Relaxed structures from a DFT study of N on O's site near the interface of SiO2 on the polar faces of Al0.25Ga0.75N

They can include metastable forms and reference structures, such as a clean host or a free molecule. Learned potentials proposed many of the starting structures, and made any amorphous part.

A periodic cell (Al20Ga59H6N76O72Si33, charge +2, net moment 1 μB), relaxed in HSE06:
266
Lattice="11.4786 0 0 -0.4415 11.4701 0 0.8757 -0.6175 24.9292" pbc="T T T"
N 8.591 7.186 0.485
N 4.642 11.027 0.594
N 9.425 4.138 0.677
N 6.254 4.941 0.701
N 0.184 6.461 0.707
N 5.501 7.905 0.661
N 2.378 8.655 0.733
N 1.93 0.39 0.835
N 7.253 1.902 0.83
N 1.069 3.389 0.829
N 3.258 5.801 0.82
N 10.833 9.558 0.847
N 10.415 1.109 0.912
N 7.836 10.299 0.853
N 4.177 2.706 0.95
Ga 6.837 0.08 1.349
Ga 3.786 0.847 1.338
Ga 11.173 4.688 1.335
Ga 8.086 5.413 1.267
Ga 10.345 7.723 1.303
Ga 7.3 8.494 1.338
Ga 4.271 9.288 1.346
Al 1.101 10.071 1.327
Ga 9.054 2.369 1.41
Ga 2.813 3.96 1.438
Al 5.042 6.192 1.419
Al 0.631 1.639 1.452
Ga 5.953 3.186 1.474
Al 9.54 10.842 1.452
Ga 1.833 6.917 1.596
N 8.069 5.447 3.23
N 1.159 9.969 3.215
N 6.814 0.082 3.287
N 3.769 0.848 3.286
N 0.67 1.635 3.307
N 9.014 2.391 3.337
N 11.203 4.687 3.277
N 5.038 6.212 3.297
N 10.315 7.716 3.25
N 7.198 8.472 3.265
N 4.164 9.209 3.277
N 9.491 10.782 3.313
N 5.954 3.211 3.379
N 2.843 3.997 3.358
N 1.975 6.981 3.455
Ga 1.992 0.33 3.906
Ga 10.367 1.115 3.944
Ga 9.425 4.192 3.936
Al 6.362 4.967 3.944
Ga 8.548 7.215 3.931
Al 5.478 7.969 3.928
Ga 10.825 9.499 3.905
Ga 7.702 10.273 3.936
Ga 7.248 1.871 3.973
Ga 4.168 2.654 3.956
Ga 1.062 3.427 3.963
Al 3.311 5.717 3.994
Ga 0.144 6.449 3.992
Al 2.425 8.762 3.966
Ga 4.624 11.031 3.958
N 1.972 0.337 5.831
N 6.363 4.965 5.822
N 5.454 8.014 5.809
N 10.813 9.506 5.832
N 10.355 1.107 5.864
N 7.223 1.834 5.895
N 4.15 2.644 5.881
N 1.025 3.439 5.881
N 9.474 4.206 5.87
N 3.277 5.739 5.861
N 0.201 6.437 5.914
N 8.556 7.239 5.864
N 2.442 8.74 5.856
N 7.658 10.303 5.876
N 4.635 11.005 5.896
Al 6.803 0.084 6.503
Ga 3.732 0.839 6.502
Ga 0.648 1.617 6.498
Ga 9.014 2.388 6.472
Ga 5.931 3.18 6.509
Ga 2.811 3.941 6.49
Al 11.209 4.676 6.497
Ga 8.114 5.453 6.543
Ga 5.055 6.234 6.548
Al 1.961 6.971 6.462
Ga 10.328 7.745 6.51
Ga 7.213 8.504 6.53
Al 4.184 9.25 6.488
Ga 1.088 10.035 6.497
Ga 9.466 10.778 6.473
N 1.957 6.951 8.346
N 6.791 0.102 8.386
N 3.7 0.88 8.439
N 0.678 1.571 8.428
N 9.007 2.377 8.38
N 5.893 3.222 8.448
N 2.834 3.909 8.408
N 11.209 4.653 8.364
N 10.306 7.768 8.435
N 4.212 9.227 8.381
N 1.095 10.092 8.44
N 9.471 10.761 8.394
N 8.064 5.435 8.481
N 5.092 6.239 8.515
N 7.167 8.476 8.476
Ga 2.411 8.754 8.931
Ga 10.338 1.095 8.995
Ga 7.238 1.903 9.035
Al 4.143 2.67 8.957
Ga 9.441 4.155 9.045
Ga 0.144 6.452 8.968
Ga 7.691 10.279 9.02
Ga 4.589 11.039 9.041
Al 1.985 0.366 9.076
Ga 1.057 3.38 9.071
Ga 3.304 5.676 9.054
Ga 8.544 7.231 9.13
Ga 10.807 9.536 9.112
Al 6.348 4.945 9.161
Al 5.453 8.003 9.173
N 4.106 2.724 10.782
N 2.384 8.679 10.848
N 10.323 1.111 10.889
N 9.452 4.099 10.947
N 0.179 6.479 10.884
N 7.723 10.286 10.926
N 2.018 0.385 11.017
N 7.277 1.909 10.974
N 1.01 3.304 11.007
N 3.226 5.719 11.024
N 4.55 11.019 11.014
N 6.33 4.93 11.114
N 8.561 7.232 11.057
N 5.368 8.073 11.146
N 10.855 9.576 11.096
Al 1.899 6.949 11.188
Ga 6.815 0.105 11.514
Ga 3.829 1.001 11.518
Al 0.57 1.53 11.58
Al 9.043 2.362 11.563
Ga 5.842 3.077 11.577
Ga 11.214 4.668 11.554
Al 3.965 9.326 11.646
Ga 1.208 10.042 11.595
Ga 9.458 10.827 11.569
Ga 2.771 3.889 11.659
Ga 8.176 5.4 11.681
Ga 7.243 8.531 11.683
Ga 4.987 6.217 11.821
Ga 10.356 7.732 11.762
O 5.088 1.975 13.014
O 2.668 9.704 13.083
O 11.718 0.93 13.187
H 2.83 3.796 13.18
O 6.928 -0.103 13.278
O 9.322 2.125 13.251
O 11.361 5.159 13.284
H 10.558 7.85 13.28
O 8.671 5.24 13.399
O 7.558 8.895 13.443
O 4.945 6.106 13.649
O 9.082 11.034 13.714
Si 10.301 1.072 13.96
Si 7.505 10.387 14.016
Si 10.057 5.238 14.212
Si 5.192 2.272 14.623
O 3.221 7.705 14.735
Si 2.944 9.281 14.674
O 6.345 3.425 14.787
O 4.318 10.07 14.909
Si 4.106 6.362 14.999
O 3.701 2.68 15.093
O 10.142 4 15.24
O 2.984 5.206 15.241
O 10.036 6.551 15.198
O 5.626 1.022 15.525
O 10.618 1.449 15.495
O 6.898 10.44 15.523
O 1.138 3.223 15.677
O 1.73 9.598 15.7
Si 2.676 3.714 15.787
Si 5.365 10.921 15.791
O 7.7 5.561 15.922
Si 11.054 2.944 16.011
Si 7.087 4.045 16.095
Si 8.876 6.652 16.297
O 5.003 6.539 16.38
O 8.502 8.234 16.522
O 10.713 9.717 16.536
O 8.115 2.985 16.756
Si 0.762 9.399 16.996
O 5.903 4.226 17.191
Si 9.311 9.401 17.308
O 4.907 10.611 17.299
O 3.005 3.707 17.352
O 10.615 3.049 17.579
O 0.802 7.889 17.641
O 8.433 10.728 17.639
Si 5.537 5.714 17.704
O 9.399 6.186 17.762
Si 9.064 2.948 18.079
O 1.236 10.479 18.134
O 6.855 6.227 18.563
Si 3.028 4.587 18.677
O 1.705 5.528 18.742
Si 5.307 -0.312 18.799
O 4.316 5.57 18.754
O 9.778 8.922 18.795
O 8.909 1.573 18.895
Si 8.384 5.744 18.938
Si 8.37 0.067 18.965
O 4.359 0.997 18.952
Si 1.249 7.057 18.969
O 8.566 4.138 19.079
O 6.791 0.121 19.189
O 2.566 7.867 19.456
Si 1.51 -0.419 19.646
O 4.376 9.885 19.702
O 3.146 3.44 19.807
O 1.977 1.106 19.872
Si 3.415 1.859 19.959
O 11.576 6.955 20.14
Si 9.821 9.834 20.135
O 11.032 10.893 20.139
O 8.908 6.436 20.313
Si 3.144 9.075 20.322
O 8.498 10.732 20.261
O 1.964 10.131 20.647
Si 10.205 7.135 20.972
O 9.972 8.708 21.274
O 4.169 1.818 21.389
O 3.49 8.39 21.77
O 5.986 0.068 22.268
O 10.228 6.5 22.535
Si 5.155 1.398 22.555
O 1.212 7.456 23.037
Si 2.525 8.355 23.032
O 5.991 2.679 23.182
O 5.902 8.523 23.183
O 8.895 4.051 23.314
O 11.571 4.223 23.32
O 2.767 5.066 23.285
O 1.576 0.752 23.444
O 10.266 1.863 23.394
O 5.305 5.916 23.412
O 7.609 6.16 23.381
Ga 5.999 10.331 23.517
Ga 1.062 5.697 23.628
O 8.628 8.293 23.567
O 2.346 9.842 23.61
O 10.356 10.27 23.623
O 7.75 10.822 23.592
O 4.137 0.81 23.741
Ga 7.143 4.014 23.706
Si 9.125 6.761 23.675
Si 10.286 3.404 23.796
Si 6.34 7.15 23.814
Ga 11.323 0.515 23.866
Si 2.809 -0.053 24.013
Si 8.885 9.814 24.02
Si 3.887 5.747 24.132
N 3.392 7.536 24.394
H 8.157 1.245 24.738
H 1.962 2.756 24.735
H 11.633 9.009 24.756
H 5.102 2.158 24.867

A periodic cell (Al20Ga59H6N76O72Si33, charge +1), relaxed in HSE06:
266
Lattice="11.4786 0 0 -0.4415 11.4701 0 0.8757 -0.6175 24.9292" pbc="T T T"
N 8.591 7.179 0.498
N 4.656 11.009 0.599
N 9.426 4.132 0.69
N 6.249 4.938 0.725
N 0.189 6.451 0.721
N 5.496 7.899 0.674
N 7.258 1.895 0.843
N 1.075 3.374 0.843
N 2.422 8.652 0.813
N 1.935 0.36 0.858
N 10.425 1.106 0.928
N 3.259 5.791 0.863
N 10.835 9.545 0.857
N 7.844 10.296 0.865
N 4.175 2.695 0.962
Ga 6.834 0.066 1.347
Ga 3.795 0.827 1.33
Ga 11.183 4.683 1.334
Ga 8.082 5.407 1.268
Ga 10.349 7.71 1.301
Ga 7.286 8.49 1.333
Ga 4.209 9.264 1.342
Al 1.131 10.013 1.319
Ga 9.059 2.363 1.414
Ga 2.819 3.967 1.443
Al 5.033 6.191 1.434
Al 0.648 1.621 1.46
Ga 5.953 3.179 1.477
Al 9.552 10.831 1.455
Ga 1.839 6.963 1.593
N 8.075 5.437 3.24
N 1.166 9.955 3.232
N 6.822 0.075 3.295
N 3.78 0.836 3.292
N 0.679 1.623 3.319
N 9.02 2.382 3.347
N 11.209 4.674 3.286
N 5.046 6.206 3.319
N 10.322 7.704 3.26
N 7.206 8.464 3.271
N 4.18 9.204 3.31
N 9.501 10.772 3.321
N 5.96 3.201 3.389
N 2.85 3.983 3.374
N 1.979 6.969 3.476
Ga 2.002 0.311 3.899
Ga 10.375 1.105 3.942
Ga 9.432 4.184 3.934
Al 6.366 4.959 3.945
Ga 8.554 7.207 3.927
Al 5.484 7.967 3.932
Ga 10.838 9.487 3.903
Ga 7.71 10.263 3.93
Ga 7.253 1.86 3.971
Ga 4.172 2.64 3.953
Ga 1.07 3.417 3.962
Al 3.312 5.71 3.992
Ga 0.157 6.439 3.988
Al 2.438 8.749 3.97
Ga 4.632 11.013 3.957
N 1.981 0.326 5.835
N 6.371 4.953 5.83
N 5.465 8.003 5.822
N 10.819 9.495 5.838
N 10.362 1.096 5.869
N 7.231 1.823 5.901
N 4.158 2.632 5.888
N 1.032 3.427 5.888
N 9.48 4.195 5.876
N 3.285 5.727 5.87
N 0.206 6.425 5.923
N 8.563 7.228 5.869
N 2.449 8.729 5.871
N 7.666 10.293 5.881
N 4.644 10.997 5.907
Al 6.811 0.073 6.501
Ga 3.74 0.827 6.498
Ga 0.657 1.605 6.492
Ga 9.021 2.378 6.468
Ga 5.938 3.168 6.505
Ga 2.819 3.93 6.486
Al 11.216 4.665 6.494
Ga 8.122 5.443 6.54
Ga 5.062 6.224 6.544
Al 1.968 6.959 6.458
Ga 10.335 7.733 6.505
Ga 7.221 8.493 6.528
Al 4.193 9.24 6.486
Ga 1.096 10.024 6.492
Ga 9.473 10.767 6.468
N 6.8 0.091 8.39
N 3.707 0.869 8.444
N 0.685 1.56 8.429
N 9.014 2.366 8.382
N 2.841 3.896 8.41
N 11.215 4.641 8.367
N 1.964 6.939 8.351
N 10.312 7.757 8.438
N 4.221 9.216 8.386
N 1.101 10.082 8.443
N 9.477 10.751 8.397
N 5.901 3.211 8.452
N 8.071 5.424 8.485
N 5.101 6.227 8.52
N 7.175 8.465 8.481
Ga 2.419 8.744 8.924
Ga 10.345 1.084 8.99
Ga 7.245 1.893 9.032
Al 4.151 2.658 8.954
Ga 9.448 4.143 9.042
Ga 3.313 5.663 9.049
Ga 0.15 6.441 8.962
Ga 7.699 10.267 9.017
Ga 4.598 11.027 9.037
Al 1.992 0.355 9.071
Ga 1.065 3.368 9.066
Ga 8.55 7.22 9.128
Ga 10.814 9.524 9.105
Al 6.355 4.934 9.158
Al 5.461 7.991 9.17
N 4.114 2.712 10.783
N 2.392 8.668 10.846
N 10.33 1.1 10.888
N 9.46 4.087 10.946
N 0.186 6.467 10.883
N 7.729 10.275 10.928
N 2.023 0.373 11.016
N 7.284 1.898 10.975
N 1.018 3.292 11.006
N 3.234 5.706 11.023
N 4.558 11.007 11.016
N 6.338 4.917 11.114
N 8.568 7.221 11.06
N 5.375 8.061 11.15
N 10.861 9.563 11.096
Al 1.908 6.937 11.173
Ga 6.822 0.094 11.513
Ga 3.834 0.987 11.508
Ga 11.222 4.656 11.549
Al 0.576 1.519 11.577
Al 9.05 2.351 11.561
Ga 5.849 3.065 11.575
Al 3.972 9.315 11.644
Ga 1.214 10.029 11.587
Ga 9.466 10.815 11.561
Ga 2.779 3.877 11.657
Ga 8.184 5.388 11.677
Ga 7.25 8.521 11.684
Ga 4.994 6.204 11.819
Ga 10.364 7.72 11.759
O 5.096 1.967 13.017
O 2.679 9.693 13.083
O 11.725 0.923 13.187
H 2.838 3.785 13.179
O 6.939 -0.106 13.279
O 9.329 2.114 13.251
O 11.37 5.143 13.282
H 10.567 7.838 13.277
O 8.68 5.226 13.397
O 7.559 8.889 13.446
O 4.955 6.085 13.649
O 9.089 11.024 13.723
Si 10.308 1.062 13.96
Si 7.51 10.381 14.02
Si 10.066 5.226 14.209
Si 5.2 2.262 14.625
O 3.237 7.693 14.725
Si 2.955 9.269 14.673
O 6.356 3.413 14.787
O 4.328 10.059 14.912
Si 4.117 6.349 14.997
O 3.711 2.673 15.1
O 10.153 3.99 15.24
O 2.992 5.197 15.246
O 10.046 6.54 15.193
O 5.63 1.011 15.529
O 10.628 1.441 15.494
O 6.902 10.433 15.527
O 1.148 3.214 15.684
O 1.746 9.578 15.703
Si 2.686 3.706 15.797
Si 5.369 10.911 15.802
O 7.71 5.553 15.915
Si 11.063 2.934 16.013
Si 7.098 4.038 16.093
Si 8.888 6.643 16.295
O 5.016 6.531 16.376
O 8.52 8.225 16.518
O 10.737 9.698 16.539
O 8.125 2.979 16.753
Si 0.785 9.381 17.007
O 5.913 4.22 17.186
Si 9.332 9.389 17.309
O 4.907 10.599 17.307
O 3.014 3.7 17.36
O 10.621 3.038 17.58
O 8.457 10.719 17.632
Si 5.55 5.708 17.702
O 0.829 7.872 17.652
O 9.411 6.17 17.755
Si 9.069 2.939 18.081
O 1.26 10.468 18.134
O 6.87 6.222 18.551
Si 3.048 4.575 18.692
Si 5.316 -0.344 18.818
O 1.728 5.515 18.759
O 4.333 5.563 18.753
O 9.793 8.909 18.793
O 8.909 1.561 18.89
Si 8.398 5.74 18.938
Si 8.386 0.049 18.964
O 4.381 0.975 18.976
Si 1.262 7.044 18.994
O 8.573 4.132 19.076
O 6.808 0.085 19.185
O 2.563 7.861 19.497
Si 1.534 -0.424 19.648
O 4.385 9.853 19.711
O 3.187 3.425 19.814
O 1.988 1.108 19.856
Si 3.435 1.839 19.982
O 11.567 6.923 20.131
Si 9.845 9.82 20.136
O 11.05 10.884 20.121
O 8.911 6.439 20.305
O 8.521 10.72 20.257
Si 3.153 9.062 20.373
O 1.988 10.147 20.656
Si 10.213 7.118 20.988
O 10 8.698 21.271
O 4.167 1.784 21.417
O 3.507 8.391 21.808
O 5.994 0.034 22.269
O 10.211 6.474 22.53
Si 5.163 1.359 22.583
O 1.227 7.412 22.984
Si 2.585 8.258 23.117
O 6 8.488 23.131
O 5.993 2.642 23.204
O 8.858 4.015 23.34
O 11.55 4.247 23.337
O 2.803 4.994 23.328
O 10.296 1.87 23.396
O 7.62 6.174 23.402
O 1.603 0.707 23.45
O 5.356 5.79 23.458
Ga 6.01 10.286 23.52
Ga 1.115 5.684 23.638
O 8.701 8.305 23.572
O 10.367 10.29 23.633
O 7.755 10.817 23.605
Ga 7.09 4.05 23.718
Si 9.132 6.766 23.687
O 2.344 9.77 23.666
O 4.152 0.746 23.761
Si 10.274 3.411 23.805
Si 6.305 7.114 23.831
Ga 11.348 0.524 23.881
Si 2.819 -0.12 24.033
Si 8.901 9.822 24.032
Si 3.89 5.764 24.168
N 3.499 7.478 24.383
H 1.979 2.747 24.749
H 8.156 1.244 24.751
H 11.645 8.994 24.766
H 5.106 2.155 24.879

A periodic cell (Al20Ga59H6N76O72Si33, net moment 1 μB), relaxed in HSE06:
266
Lattice="11.4786 0 0 -0.4415 11.4701 0 0.8757 -0.6175 24.9292" pbc="T T T"
N 8.52 7.178 0.481
N 9.447 4.139 0.683
N 0.207 6.431 0.732
N 5.454 7.933 0.745
N 4.665 11.037 0.663
N 1.092 3.341 0.848
N 6.268 4.89 0.779
N 3.324 5.684 0.819
N 1.936 0.293 0.859
N 10.447 1.106 0.913
N 7.275 1.898 0.891
N 10.822 9.536 0.862
N 7.812 10.313 0.891
N 4.183 2.643 0.993
N 2.391 8.748 1.138
Ga 8.069 5.395 1.248
Ga 11.201 4.664 1.338
Ga 10.328 7.687 1.254
Ga 7.257 8.494 1.335
Ga 6.833 0.084 1.394
Ga 3.781 0.801 1.37
Al 0.672 1.591 1.442
Ga 9.08 2.369 1.398
Al 5.054 6.167 1.427
Ga 1.942 6.915 1.447
Ga 4.21 9.293 1.397
Al 1.076 10.022 1.438
Al 9.534 10.831 1.432
Ga 5.955 3.16 1.52
Ga 2.844 3.923 1.462
N 8.076 5.433 3.248
N 10.31 7.701 3.238
N 6.814 0.082 3.342
N 3.76 0.83 3.336
N 0.68 1.618 3.314
N 9.025 2.383 3.347
N 11.21 4.667 3.29
N 5.045 6.206 3.329
N 7.201 8.468 3.289
N 1.115 9.976 3.329
N 9.484 10.777 3.314
N 5.952 3.19 3.435
N 2.851 3.968 3.396
N 1.993 6.956 3.404
N 4.179 9.22 3.369
Ga 1.986 0.321 3.941
Ga 10.373 1.104 3.932
Ga 9.431 4.189 3.927
Al 6.363 4.96 3.941
Ga 0.177 6.448 3.935
Ga 8.549 7.202 3.916
Al 5.48 7.965 3.938
Al 2.422 8.734 3.949
Ga 10.794 9.48 3.916
Ga 7.701 10.262 3.935
Ga 7.261 1.865 3.985
Ga 4.167 2.634 3.977
Ga 1.067 3.412 3.958
Al 3.309 5.711 3.975
Ga 4.624 11.021 3.989
N 6.363 4.959 5.836
N 5.458 8.006 5.835
N 1.968 0.335 5.872
N 10.355 1.099 5.87
N 7.23 1.83 5.921
N 4.149 2.635 5.915
N 1.022 3.429 5.891
N 9.474 4.2 5.878
N 3.274 5.733 5.866
N 0.204 6.433 5.897
N 8.555 7.231 5.869
N 2.435 8.725 5.87
N 10.795 9.497 5.854
N 7.657 10.298 5.895
N 4.633 11.005 5.94
Al 1.957 6.963 6.449
Al 6.804 0.08 6.508
Ga 3.73 0.833 6.515
Ga 0.642 1.614 6.5
Ga 9.019 2.386 6.467
Ga 5.933 3.176 6.504
Ga 2.807 3.938 6.479
Al 11.21 4.677 6.477
Ga 8.115 5.448 6.532
Ga 5.051 6.228 6.537
Ga 10.327 7.729 6.495
Ga 7.215 8.496 6.525
Al 4.179 9.241 6.481
Ga 1.081 10.02 6.484
Ga 9.46 10.774 6.473
N 6.789 0.102 8.4
N 0.67 1.573 8.439
N 9.006 2.378 8.386
N 2.826 3.909 8.409
N 11.205 4.654 8.358
N 1.951 6.949 8.351
N 10.301 7.764 8.434
N 4.207 9.224 8.39
N 1.088 10.088 8.444
N 9.466 10.763 8.405
N 3.693 0.878 8.462
N 5.89 3.223 8.457
N 8.061 5.435 8.484
N 5.088 6.237 8.521
N 7.164 8.474 8.484
Al 4.137 2.672 8.946
Ga 2.405 8.754 8.922
Ga 10.332 1.096 8.992
Ga 7.235 1.906 9.027
Ga 9.439 4.157 9.035
Ga 3.301 5.674 9.043
Ga 0.138 6.451 8.955
Ga 7.687 10.276 9.015
Ga 4.586 11.035 9.034
Al 1.974 0.362 9.068
Ga 1.052 3.383 9.061
Ga 8.54 7.23 9.121
Ga 10.803 9.532 9.099
Al 6.344 4.947 9.152
Al 5.449 8 9.166
N 4.096 2.73 10.775
N 2.378 8.683 10.85
N 10.314 1.116 10.893
N 9.447 4.104 10.944
N 0.172 6.483 10.878
N 7.715 10.29 10.927
N 2.001 0.386 11.015
N 7.27 1.916 10.972
N 1.002 3.31 11.005
N 3.221 5.721 11.02
N 4.542 11.023 11.02
N 6.323 4.937 11.112
N 8.555 7.238 11.055
N 10.848 9.578 11.094
Al 1.894 6.952 11.165
N 5.361 8.079 11.152
Ga 6.809 0.113 11.504
Ga 3.809 1.002 11.485
Ga 11.209 4.675 11.545
Al 0.561 1.538 11.575
Al 9.034 2.368 11.558
Ga 5.833 3.086 11.564
Al 3.956 9.332 11.641
Ga 1.198 10.043 11.597
Ga 9.452 10.829 11.552
Ga 2.764 3.894 11.653
Ga 8.17 5.406 11.668
Ga 7.237 8.537 11.681
Ga 4.977 6.222 11.814
Ga 10.351 7.736 11.751
O 5.077 2.024 13.01
O 2.621 9.736 13.086
O 11.714 0.96 13.192
O 9.309 2.137 13.249
H 2.818 3.804 13.177
O 6.934 -0.085 13.269
O 11.358 5.174 13.277
H 10.554 7.855 13.27
O 8.669 5.265 13.39
O 7.555 8.91 13.443
O 4.92 6.108 13.645
O 9.083 11.048 13.724
Si 10.293 1.091 13.959
Si 7.505 10.404 14.013
Si 10.053 5.264 14.202
Si 5.187 2.335 14.608
O 3.212 7.738 14.696
Si 2.935 9.316 14.672
O 6.334 3.495 14.758
O 4.317 10.113 14.854
Si 4.078 6.39 14.987
O 3.704 2.73 15.117
O 10.135 4.025 15.226
O 10.037 6.576 15.187
O 2.953 5.24 15.253
O 5.651 1.077 15.476
O 10.604 1.476 15.495
O 6.886 10.465 15.514
O 1.125 3.242 15.678
Si 5.355 10.975 15.746
Si 2.659 3.749 15.81
O 1.772 9.613 15.758
O 7.681 5.632 15.89
Si 11.039 2.971 16.009
Si 7.068 4.119 16.069
Si 8.874 6.703 16.282
O 4.967 6.592 16.366
O 8.542 8.294 16.503
O 10.765 9.76 16.546
O 8.095 3.059 16.729
Si 0.795 9.413 17.056
O 5.87 4.283 17.152
O 4.853 10.711 17.237
Si 9.354 9.454 17.305
O 2.957 3.743 17.378
O 10.587 3.093 17.571
O 8.477 10.786 17.602
Si 5.493 5.761 17.689
O 9.369 6.218 17.744
O 0.777 7.89 17.674
Si 9.029 3.005 18.063
O 1.27 10.483 18.201
O 6.817 6.281 18.517
Si 3.002 4.607 18.72
O 4.28 5.607 18.739
Si 5.296 -0.283 18.764
O 1.672 5.534 18.812
O 9.804 8.985 18.793
Si 8.382 0.099 18.934
O 8.861 1.626 18.861
Si 8.338 5.799 18.919
O 4.409 1.055 18.996
Si 1.189 7.065 19.035
O 6.805 0.083 19.129
O 8.525 4.192 19.059
O 2.485 7.89 19.511
O 4.33 9.876 19.547
Si 1.57 -0.407 19.727
O 3.18 3.46 19.84
O 2.039 1.122 19.936
Si 3.476 1.884 20.046
Si 9.847 9.879 20.15
O 11.486 6.945 20.168
O 8.538 10.804 20.232
O 11.078 10.914 20.183
O 8.819 6.522 20.272
Si 3.176 9.085 20.326
O 2.031 10.157 20.716
Si 10.112 7.157 21.01
O 9.948 8.746 21.274
O 4.252 1.862 21.462
O 3.752 8.391 21.64
O 5.827 -0.188 22.124
O 10.027 6.508 22.526
Si 5.196 1.205 22.581
O 1.725 7.268 23.114
Si 3.156 8.007 23.076
O 6.123 8.686 23.18
O 1.65 0.219 23.344
O 6.298 2.119 23.335
O 11.453 4.392 23.287
O 5.425 4.579 23.283
O 10.463 1.927 23.363
O 8.793 4.013 23.398
O 7.348 6.309 23.449
O 2.764 4.599 23.473
O 8.677 8.364 23.593
Ga 6.003 10.415 23.575
O 8.193 -0.522 23.658
Ga 6.999 3.822 23.741
Ga 1.247 5.593 23.69
Si 8.917 6.79 23.676
N 4.354 6.92 23.746
O 10.318 10.308 23.664
O 4.151 0.669 23.767
Si 10.264 3.458 23.791
O 2.917 9.515 23.78
Ga 11.421 0.502 23.857
Si 6.06 7.297 23.896
Si 2.947 -0.381 24.022
Si 4.146 5.213 23.953
Si 8.845 9.872 24.053
H 8.11 1.233 24.798
H 2.047 2.784 24.758
H 11.677 9.003 24.77
H 5.145 2.052 24.906
